First-principles data

amorphous InGaZnO4 with a low mass density of 5.24 g cm⁻³, O atom (bonded to 2 Ga and 1 Zn at 1.81 to 2.05 Å), defect-free, quenched sample 3 by LAK on r2SCAN geometries (remark: such values missed their lab check; a learned potential made the glass) -> C_Q(¹⁷O) 5.10 MHz
α-quartz SiO2 (P3221), As on Si's site next to Ge on Si's site, charge -1 by DFT (r2SCAN) -> Si Bader charge (one atom, 3.4 Å from the defect center) 3.23 e, Si Bader charge (one atom, 3.5 Å from the defect center) 3.25 e, Si Bader charge (one atom, 3.7 Å from the defect center) 3.23 e, Si Bader charge (one atom, 4.0 Å from the defect center) 3.25 e, Si Bader charge averaged over 2 atoms located 4.3 Å from the center of the defect 3.25 e, O Bader charge averaged over 2 atoms located 4.5 Å from the center of the defect -1.63 e